Calculated properties

tetragonal Al7P2As5 (I-4m2, No. 119), beryllium-for-aluminum substitution (site 2 of 4), 1 in 14
functional: MACE-MPA-0 (machine-learned potential)
substitution energy: 0.98 eV

orthorhombic Au3Lu (Pmmn, No. 59)
functional: DFT (PBEsol)
volume: 18.5 Å³/atom

tetragonal Al3Rh2Fe (P4/mmm, No. 123), neutral iron-on-rhodium antisite, 24-atom cell
functional: LAK
remark: doubtful
density of states within about 0.4 eV of the Fermi level: 0.403 states/eV per atom
spin polarisation near the Fermi level: -29.38 %
net spin moment of the cell: 6.924 μB
largest spin moment on one atom: 2.536 μB

Pt3B2 (R-3c), Ga substituting for B, 1 in 16
functional: HSE06 hybrid DFT
substitution energy: 0.05 eV

LaRhGe (C2/m), (001) surface, 15.6 Å film
functional: PET-OMat-S (machine-learned potential)
surface energy: 0.60 J/m2

D019 Ir3Mo, iron-for-iridium substitution, 1 in 18
functional: r2SCAN meta-GGA
density of states within about 0.4 eV of the Fermi level: 0.581 states/eV per atom
spin polarisation near the Fermi level: 1.10 %
net spin moment of the cell: 1.532 μB
largest spin moment on one atom: 2.612 μB

monoclinic Pb3Se2Te (P2/m, No. 10)
functional: HSE06 hybrid DFT
lattice constant a: 7.703 Å
lattice constant b: 4.447 Å
lattice constant c: 10.90 Å
density: 8.070 g/cm³
mean distance to the nearest neighbour: 3.118 Å
β of the conventional cell: 90.03 °

tetragonal Al2PdZr2 (P4/mbm, No. 127)
functional: DFT (PBEsol)
density of states within about 0.2 eV of the Fermi level: 0.461 states/eV per atom

cubic PtLi2H6 (Fm-3m, No. 225), chromium-for-platinum substitution, 1 in 8
functional: DFT-LDA
remark: doubtful: the moment doesn't fit the electron count, so bands are partly filled on this k-mesh
net spin moment of the cell: 2.786 μB
largest spin moment on one atom: 2.162 μB

orthorhombic Ga3FeMg2 (Cmcm, No. 63)
functional: PBEsol+DMFT
largest lasting moment of a d shell in the paramagnet: 0.764 μB
largest instantaneous moment of a d shell: 1.866 μB
mass enhancement of the quasiparticles: 1.728

kesterite-type SnZnCu2S4, rhodium-for-tin substitution, 1 in 4
functional: DSH
remark: doubtful
net spin moment of the cell: 1 μB
largest spin moment on one atom: 0.969 μB

rhombohedral ReSrBa2O6 (R-3, No. 148), neutral strontium-on-barium antisite, 30-atom cell
functional: r2SCAN+rVV10
calculated widest gap near the Fermi level: 2.108 eV
calculated gap between filled and empty levels: 0.151 eV

TaNb2WCo8 (P3m1), Zr substituting for Nb (next to 12 Co, 1 Nb and 3 W), 1 in 6
functional: r2SCAN meta-GGA
density of states within about 0.4 eV of the Fermi level: 1.395 states/eV per atom

Cu2Pt, slab cut parallel to the (001) plane, about 11 Å thick, with Ag for the outermost Cu
functional: DFT (PBEsol)
mean distance to the nearest neighbour: 2.580 Å
height between the outermost atoms: 9.856 Å
distance from a replaced site to the nearest atom of the rest of the film: 2.636 Å

orthorhombic SrBa4Te5 (Fmmm, No. 69), phosphorus-for-tellurium substitution (next to 5 Ba and 1 Sr), 1 in 15
functional: HSE06 hybrid DFT
calculated widest gap near the Fermi level: 1.953 eV
calculated gap between filled and empty levels: 0.000 eV

monoclinic YO2 (C2/m, No. 12), (010) surface, 9.3 Å film
functional: LAK
ionization energy: 4.16 eV

hexagonal NiPtCo4 (P6/mmm, No. 191), (11-20) surface, 8.0 Å film
functional: EAM (force field)
surface energy: 2.12 J/m2

tetragonal Bi2NiZr4 (I4/mcm, No. 140), (101) surface, 6.9 Å film
functional: HSE06 hybrid DFT
remark: doubtful: it includes the strain energy of another functional's geometry
surface energy: 1.45 J/m2

tetragonal Sc6YSe8 (I4/mmm, No. 139), iodine-for-selenium substitution (6-fold site), 1 in 16
functional: MS1
density of states within about 0.4 eV of the Fermi level: 0.371 states/eV per atom

Hf4CrN5 (R-3m), neutral Cr vacancy, 40-atom cell
functional: r2SCAN meta-GGA
density of states within about 0.4 eV of the Fermi level: 0.260 states/eV per atom
spin polarisation near the Fermi level: -5.77 %
largest spin moment on one atom: 2.289 μB

rhombohedral SnCdSc2O6 (R3, No. 146), neutral scandium vacancy (site 1 of 2), 40-atom cell
functional: HISS
remark: doubtful
calculated widest gap near the Fermi level: 2.670 eV

Y2Pt6P (R-3m), (0001) surface, 11.3 Å film
functional: MACE-MPA-0 (machine-learned potential)
surface energy: 0.93 J/m2

orthorhombic GdSr2O4 (Pbam, No. 55), (100) surface, 6.1 Å film
functional: r2SCAN meta-GGA
surface energy: 1.32 J/m2

cubic GaCu2Zr (Fm-3m, No. 225), (110) surface, 8.7 Å film
functional: r2SCAN meta-GGA
mean distance to the nearest neighbour: 2.655 Å
distance between the film's outermost nuclei: 6.770 Å
shortest distance between two atoms: 2.644 Å

orthorhombic InAu3Cu5 (Imm2, No. 44)
functional: SOGGA
density of states within about 0.4 eV of the Fermi level: 0.316 states/eV per atom
energy of mixing from Cu8In and Au8In in the I4/mmm structure: -31.37 meV/atom

cubic W2TaTi (F-43m, No. 216), neutral tungsten vacancy (next to 4 Ti and 4 W), 32-atom cell
functional: DFT (PBEsol)
density of states within about 0.4 eV of the Fermi level: 1.109 states/eV per atom

trigonal MoTa2 (P-3m1, No. 164), neutral molybdenum vacancy, 36-atom cell, Ta-rich
functional: r2SCAN+SOC
remark: doubtful: it includes the strain energy of another functional's geometry
defect formation energy: 3.47 eV

In3Al2P2N2As (Pm)
functional: PET-OMAD-S (machine-learned potential)
longitudinal speed of sound in a polycrystal: 5.329 km/s
transverse speed of sound in a polycrystal: 2.753 km/s
elastic Debye temperature: 341.7 K

MgGa5 (R32), neutral Ga-on-Mg antisite, 24-atom cell, Ga-rich
functional: r2SCAN meta-GGA
defect formation energy: 0.97 eV

orthorhombic VMoSe4 (Pmma, No. 51)
functional: r2SCAN+D3(BJ)
bulk modulus: 48 GPa

orthorhombic Zn7CdO8 (Amm2, No. 38)
functional: DFT (PBEsol)
calculated widest gap near the Fermi level: 0.486 eV
calculated gap between filled and empty levels: 0.486 eV

VPtSe3Te (Pm), sheet, 2 layers
functional: r2SCAN+D3(BJ)
remark: doubtful
work function: 5.35 eV